When GaAs (space group F-43m) doped with 8.1×10²⁰ cm⁻³ Sn occupying 3.7% of the Ga sublattice (regularly spaced neutral dopants, constrained to the pristine r2SCAN cell, no SO coupling) is calculated with HSE06 on r2SCAN geometries (remark: not checked against measurements), the carrier group velocity at the Fermi surface divided by that of the pristine host band, corrected for the array's zone folding is 0.99, the Bloch character of the unfolded band at the Fermi energy is 89 %, the site-projected band weight on Sn (Fermi surface) is 9.4 % and the projected weight of the undoped band on the atom to be replaced, at the Fermi surface is 2.3 %. When InGaZnO₄ in the R3m structure with 25% Hf occupancy of the Zn positions (dopant density 3.1×10²¹ cm⁻³) (non-SOC calculation, crystal with distinct Ga and Zn layers, ordered array of charge-neutral dopants, undoped lattice constants from r2SCAN) is calculated with TASK on r2SCAN geometries (remark: not checked against measurements), the carrier group velocity at the Fermi surface divided by that of the pristine host band, corrected for the array's zone folding is 0.99, the Bloch character of the unfolded band at the Fermi energy is 92 %, the site-projected band weight on Hf (Fermi surface) is 2.6 % and the projected weight of the undoped band on the atom to be replaced, at the Fermi surface is 1.9 %. When InGaZnO4 (R3m) with Sc on 25% of the In sites (3.1×10²¹ cm⁻³) (crystal with Ga and Zn in separate layers, periodic array of neutral dopants, at the undoped r2SCAN lattice, no spin-orbit coupling) is calculated with r²SCAN (remark: not checked against measurements), the CB group velocity divided by that of the pristine host, corrected for supercell folding and taken at the level one electron per impurity atom would reach is 0.95, the fraction of spectral weight remaining in the unfolded conduction band at the one-electron-per-dopant filling level is 93 %, the fraction of conduction-band weight on scandium at the level one electron per dopant would fill to is 2.9 % and the wavefunction weight of the undoped conduction band on the replaced atom, at the nominal Fermi level for one electron per impurity atom is 6.0 %. We ran TASK on r2SCAN geometries on GaAs (space group F-43m) doped with 6.9×10²⁰ cm⁻³ Be occupying 3.12% of the Ga sublattice (regularly spaced neutral dopants, constrained to the pristine r2SCAN cell, no SO coupling) (remark: not checked against measurements) and found that its carrier group velocity at the Fermi surface divided by that of the pristine host band, corrected for the array's zone folding is 0.99, its Bloch character of the unfolded band at the Fermi energy is 99 %, its site-projected band weight on Be (Fermi surface) is 0.6 % and its projected weight of the undoped band on the atom to be replaced, at the Fermi surface is 0.8 %. When I-substituted ZnO (P63mc, O-site dopant fraction 2.78%, dopant concentration 1.2×10²¹ cm⁻³) (regularly spaced neutral dopants, constrained to the pristine r2SCAN cell, no SO coupling) is calculated with TASK on r2SCAN geometries (remark: not checked against measurements), the carrier group velocity at the Fermi surface divided by that of the pristine host band, corrected for the array's zone folding is 1.01, the Bloch character of the unfolded band at the Fermi energy is 92 %, the site-projected band weight on I (Fermi surface) is 1.5 % and the projected weight of the undoped band on the atom to be replaced, at the Fermi surface is 1.5 %. We ran TASK on r2SCAN geometries on InGaZnO4 (R3m) with Ge on 6.25% of the In sites (7.7×10²⁰ cm⁻³) (crystal with Ga and Zn in separate layers, periodic array of neutral dopants, at the undoped r2SCAN lattice, no spin-orbit coupling) (remark: not checked against measurements) and found that its carrier group velocity at the Fermi surface divided by that of the pristine host band, corrected for the array's zone folding is 0.99, its Bloch character of the unfolded band at the Fermi energy is 96 %, its site-projected band weight on Ge (Fermi surface) is 3.2 % and its projected weight of the undoped band on the atom to be replaced, at the Fermi surface is 1.7 %. When InAs (F-43m) with Mg on 3.7% of the In sites (6.6×10²⁰ cm⁻³) (periodic array of neutral dopants, at the undoped r2SCAN+rVV10 lattice, no spin-orbit coupling) is calculated with r²SCAN (remark: not checked against measurements), the carrier group velocity at the Fermi surface divided by that of the pristine host band, corrected for the array's zone folding is 0.96, the Bloch character of the unfolded band at the Fermi energy is 98 %, the site-projected band weight on Mg (Fermi surface) is 0.4 % and the projected weight of the undoped band on the atom to be replaced, at the Fermi surface is 1.0 %. We ran r²SCAN on 4H-SiC (P63mc) with a substitutional P concentration of 1.3×10²¹/cm³ (2.78% of C lattice sites) (neutral dopants periodically arranged on hexagonal sites (4 Si neighbors, symmetry 3m), undoped lattice constants from r2SCAN, SOC omitted) (remark: not checked against measurements; another form is close in energy, and other methods may prefer it) and found that its carrier group velocity at the Fermi surface divided by that of the pristine host band, corrected for the array's zone folding is 0.99, its Bloch character of the unfolded band at the Fermi energy is 92 %, its site-projected band weight on P (Fermi surface) is 3.4 % and its projected weight of the undoped band on the atom to be replaced, at the Fermi surface is 0.7 %. When SiGe (F-43m) with Sb on 3.12% of the Si sites (7.3×10²⁰ cm⁻³) (ordered alloy, periodic array of neutral dopants, at the undoped r2SCAN lattice, no spin-orbit coupling) is calculated with TASK on r2SCAN geometries (remark: not checked against measurements), the carrier group velocity at the Fermi surface divided by that of the pristine host band, corrected for the array's zone folding is 0.98, the Bloch character of the unfolded band at the Fermi energy is 90 %, the site-projected band weight on Sb (Fermi surface) is 5.8 % and the projected weight of the undoped band on the atom to be replaced, at the Fermi surface is 1.5 %. We ran LAK on r2SCAN geometries on β-Ga₂O₃ (space group C2/m) doped with 9.5×10²⁰ cm⁻³ Nb substituting for 2.5% of the Ga (uncharged dopants in a regular array, each next to 6 oxygen atoms, r2SCAN lattice as before doping, mirror-only site symmetry, SOC ignored) (remark: not checked against measurements; dopant states pin the Fermi level, so the carrier count is an estimate) and found that its band velocity relative to the undoped band's (corrected for the array's band folding, conduction band, at the level that 0.5 electrons per dopant would reach) is 0.98, its spectral weight kept by the unfolded band (conduction band, at the level that 0.5 electrons per dopant would reach) is 97 %, its share of the band on Nb (conduction band, at the level that 0.5 electrons per dopant would reach) is 1.0 % and its share of the band on the replaced atom before doping (conduction band, at the level that 0.5 electrons per dopant would reach) is 1.4 %. When 3C-SiC (F-43m) with P on 1.56% of the Si sites (7.6×10²⁰ cm⁻³) (periodic array of neutral dopants, at the undoped r2SCAN lattice, no spin-orbit coupling) is calculated with LAK on r2SCAN geometries (remark: not checked against measurements), the carrier group velocity at the Fermi surface divided by that of the pristine host band, corrected for the array's zone folding is 0.99, the Bloch character of the unfolded band at the Fermi energy is 99 %, the site-projected band weight on P (Fermi surface) is 3.3 % and the projected weight of the undoped band on the atom to be replaced, at the Fermi surface is 1.2 %. When 3C-SiC (F-43m) at a substitutional Sn doping level of 7.6×10²⁰/cm³ (1.56% of C sites) (regularly spaced neutral dopants, constrained to the pristine r2SCAN cell, no SO coupling) is calculated with HSE06 on r2SCAN geometries (remark: not checked against measurements), the CB group velocity divided by that of the pristine host, corrected for supercell folding and taken at the level one electron per impurity atom would reach is 1, the fraction of spectral weight remaining in the unfolded conduction band at the one-electron-per-dopant filling level is 92 %, the fraction of conduction-band weight on tin at the level one electron per dopant would fill to is 2.6 % and the wavefunction weight of the undoped conduction band on the replaced atom, at the nominal Fermi level for one electron per impurity atom is 0.4 %. We ran HSE06 on r2SCAN geometries on Ge-substituted GaN (P63mc, Ga-site dopant fraction 2.78%, dopant concentration 1.2×10²¹ cm⁻³) (regularly spaced neutral dopants, constrained to the pristine r2SCAN cell, no SO coupling) (remark: not checked against measurements) and found that its carrier group velocity at the Fermi surface divided by that of the pristine host band, corrected for the array's zone folding is 1.02, its Bloch character of the unfolded band at the Fermi energy is 96 %, its site-projected band weight on Ge (Fermi surface) is 2.9 % and its projected weight of the undoped band on the atom to be replaced, at the Fermi surface is 1.0 %. We ran TASK on r2SCAN geometries on InAs (F-43m) with Al on 6.25% of the In sites (1.1×10²¹ cm⁻³) (periodic array of neutral dopants, at the undoped r2SCAN+rVV10 lattice, no spin-orbit coupling) (remark: not checked against measurements) and found that its CB group velocity divided by that of the pristine host, corrected for supercell folding and taken at the level one electron per impurity atom would reach is 0.98, its fraction of spectral weight remaining in the unfolded conduction band at the one-electron-per-dopant filling level is 97 %, its fraction of conduction-band weight on aluminum at the level one electron per dopant would fill to is 1.4 % and its wavefunction weight of the undoped conduction band on the replaced atom, at the nominal Fermi level for one electron per impurity atom is 3.2 %. When InGaZnO₄ in the R3m structure with 11.1% Tl occupancy of the In positions (dopant density 1.4×10²¹ cm⁻³) (non-SOC calculation, crystal with distinct Ga and Zn layers, ordered array of charge-neutral dopants, undoped lattice constants from r2SCAN) is calculated with r²SCAN (remark: not checked against measurements), the CB group velocity divided by that of the pristine host, corrected for supercell folding and taken at the level one electron per impurity atom would reach is 0.93, the fraction of spectral weight remaining in the unfolded conduction band at the one-electron-per-dopant filling level is 85 %, the fraction of conduction-band weight on thallium at the level one electron per dopant would fill to is 15 % and the wavefunction weight of the undoped conduction band on the replaced atom, at the nominal Fermi level for one electron per impurity atom is 3.0 %. We ran LAK on r2SCAN geometries on Ge-substituted GaN (P63mc, N-site dopant fraction 6.25%, dopant concentration 2.7×10²¹ cm⁻³) (regularly spaced neutral dopants, constrained to the pristine r2SCAN cell, no SO coupling) (remark: not checked against measurements) and found that its band velocity relative to the undoped band's (corrected for the array's band folding, valence band, at the level that one hole per dopant would reach) is 0.96, its Bloch spectral weight retained by the unfolded valence band at the level corresponding to one hole per dopant is 55 %, its share of the band on Ge (valence band, at the level that one hole per dopant would reach) is 0.2 % and its share of the band on the replaced atom before doping (valence band, at the level that one hole per dopant would reach) is 4.7 %. We ran r²SCAN on the P6₃mc phase of GaN with 1.39% of its gallium atoms replaced by silicon (6.1×10²⁰ cm⁻³) (regularly spaced neutral dopants, constrained to the pristine r2SCAN cell, no SO coupling) (remark: not checked against measurements) and found that its carrier group velocity at the Fermi surface divided by that of the pristine host band, corrected for the array's zone folding is 1, its Bloch character of the unfolded band at the Fermi energy is 99 %, its site-projected band weight on Si (Fermi surface) is 0.4 % and its projected weight of the undoped band on the atom to be replaced, at the Fermi surface is 0.5 %. When InP (space group F-43m) doped with 6.1×10²⁰ cm⁻³ Se occupying 3.12% of the P sublattice (without spin-orbit coupling, r2SCAN+rVV10 cell size and shape kept as before doping, periodically spaced neutral dopants) is calculated with r²SCAN (remark: not checked against measurements), the carrier group velocity at the Fermi surface divided by that of the pristine host band, corrected for the array's zone folding is 0.99, the Bloch character of the unfolded band at the Fermi energy is 98 %, the site-projected band weight on Se (Fermi surface) is 2.1 % and the projected weight of the undoped band on the atom to be replaced, at the Fermi surface is 1.2 %. We ran LAK on r2SCAN geometries on InAs (space group F-43m) doped with 5.6×10²⁰ cm⁻³ Ge occupying 3.12% of the As sublattice (without spin-orbit coupling, r2SCAN+rVV10 cell size and shape kept as before doping, periodically spaced neutral dopants) (remark: not checked against measurements) and found that its carrier group velocity at the Fermi surface divided by that of the pristine host band, corrected for the array's zone folding is 1.01, its Bloch character of the unfolded band at the Fermi energy is 82 %, its site-projected band weight on Ge (Fermi surface) is 9.1 % and its projected weight of the undoped band on the atom to be replaced, at the Fermi surface is 2.3 %. We ran r²SCAN on SiGe (space group F-43m) doped with 3.7×10²⁰ cm⁻³ Tl occupying 1.56% of the Ge sublattice (ordered alloy, neutral dopants in a periodic supercell, undoped r2SCAN lattice parameters, without SOC) (remark: not checked against measurements) and found that its carrier group velocity at the Fermi surface divided by that of the pristine host band, corrected for the array's zone folding is 0.93, its Bloch character of the unfolded band at the Fermi energy is 78 %, its site-projected band weight on Tl (Fermi surface) is 6.4 % and its projected weight of the undoped band on the atom to be replaced, at the Fermi surface is 0.9 %. We ran HSE06 on r2SCAN geometries on ZnO (P63mc) with Si on 6.25% of the Zn sites (2.6×10²¹ cm⁻³) (periodic array of neutral dopants, at the undoped r2SCAN lattice, no spin-orbit coupling) (remark: not checked against measurements) and found that its carrier group velocity at the Fermi surface divided by that of the pristine host band, corrected for the array's zone folding is 1.01, its Bloch character of the unfolded band at the Fermi energy is 75 %, its site-projected band weight on Si (Fermi surface) is 1.9 % and its projected weight of the undoped band on the atom to be replaced, at the Fermi surface is 2.6 %. We ran HSE06 on r2SCAN geometries on F-43m GaAs with [Te_As] = 1.4×10²¹ cm⁻³ (6.25% of As sites) (regularly spaced neutral dopants, constrained to the pristine r2SCAN cell, no SO coupling) (remark: not checked against measurements) and found that its carrier group velocity at the Fermi surface divided by that of the pristine host band, corrected for the array's zone folding is 1, its Bloch character of the unfolded band at the Fermi energy is 98 %, its site-projected band weight on Te (Fermi surface) is 3.9 % and its projected weight of the undoped band on the atom to be replaced, at the Fermi surface is 2.4 %. We ran HSE06 on r2SCAN geometries on Ga-doped Ge (Fd-3m, 6.8×10²⁰ cm⁻³, 1.56 at.% substitutional Ga) (neutral dopants on a regular lattice, r2SCAN cell of the dopant-free crystal, SOC off, L valley used for the CBM) (remark: not checked against measurements) and found that its carrier group velocity at the Fermi surface divided by that of the pristine host band, corrected for the array's zone folding is 1.01, its Bloch character of the unfolded band at the Fermi energy is 96 %, its site-projected band weight on Ga (Fermi surface) is 2.7 % and its projected weight of the undoped band on the atom to be replaced, at the Fermi surface is 1.6 %. We ran r²SCAN on SiC (polytype 3C, space group F-43m, dopant Al, C-site dopant occupancy 3.12%, concentration 1.5×10²¹ cm⁻³) (regularly spaced neutral dopants, constrained to the pristine r2SCAN cell, no SO coupling) (remark: not checked against measurements) and found that its band velocity relative to the undoped band's (corrected for the array's band folding, valence band, at the level that one hole per dopant would reach) is 0.93, its Bloch spectral weight retained by the unfolded valence band at the level corresponding to one hole per dopant is 66 %, its share of the band on Al (valence band, at the level that one hole per dopant would reach) is 0.7 % and its share of the band on the replaced atom before doping (valence band, at the level that one hole per dopant would reach) is 2.3 %.